Q: What does r2SCAN give for Pd8Pt2In (C2/m)?
A: The ρλ figure of merit along the worst transport axis is 12.0 ×10⁻¹⁶ Ω m².

Task: estimate the r2SCAN result for Co5Pt4 (I4/mmm).
Answer: ρλ figure of merit along the worst transport axis 12.4 ×10⁻¹⁶ Ω m² and degree of spin polarization of the current 61 %

Task: estimate the r2SCAN result for SrIr2Ga2 (P4/nmm).
Answer: ρλ figure of merit along the worst transport axis 46.3 ×10⁻¹⁶ Ω m²

Q: What does r2SCAN give for Ni13In9 (C2/m)?
A: The ρλ figure of merit along the worst transport axis is 24.2 ×10⁻¹⁶ Ω m².

Task: estimate the r2SCAN result for Sc4SbAs2Se (P2/m).
Answer: ρλ figure of merit along the worst transport axis 25.2 ×10⁻¹⁶ Ω m²

Q: What does r2SCAN give for MgFePd2 (P4/mmm)?
A: The ρλ figure of merit along the worst transport axis is 15.0 ×10⁻¹⁶ Ω m².

Q: What does r²SCAN+rVV10 give for Sn4SbTe2S (P2/m)?
A: The ρλ figure of merit along the worst transport axis is 23.2 ×10⁻¹⁶ Ω m².

Q: What does r2SCAN give for Rh4GaSi3 (R3)?
A: The ρλ figure of merit along the worst transport axis is 16.2 ×10⁻¹⁶ Ω m².

Task: estimate the r2SCAN result for MgNi2IrC (P4/mmm).
Answer: ρλ figure of merit along the worst transport axis 22.7 ×10⁻¹⁶ Ω m²

Q: What does r2SCAN give for Y6AuSe2S3 (C2/m)?
A: The ρλ figure of merit along the worst transport axis is 44.6 ×10⁻¹⁶ Ω m².

Task: estimate the r2SCAN result for FrTl2In (P2_1/m).
Answer: ρλ figure of merit along the worst transport axis 173 ×10⁻¹⁶ Ω m²

Q: What does r2SCAN give for CeRu2B2 (Fddd)?
A: The ρλ figure of merit along the worst transport axis is 32.9 ×10⁻¹⁶ Ω m².

Task: estimate the r²SCAN+rVV10 result for Sr4Pt3Bi8 (P-4m2).
Answer: ρλ figure of merit along the worst transport axis 133 ×10⁻¹⁶ Ω m²

Q: What does r2SCAN give for Mo2MnGaN (P4/mmm)?
A: The ρλ figure of merit along the worst transport axis is 14.1 ×10⁻¹⁶ Ω m² and the degree of spin polarization of the current is -12 %.

Task: estimate the r2SCAN result for LaY2SnN (P4/mmm).
Answer: ρλ figure of merit along the worst transport axis 15.7 ×10⁻¹⁶ Ω m²

Task: estimate the r2SCAN result for Mg6AgIn2 (C2/m).
Answer: ρλ figure of merit along the worst transport axis 13.1 ×10⁻¹⁶ Ω m²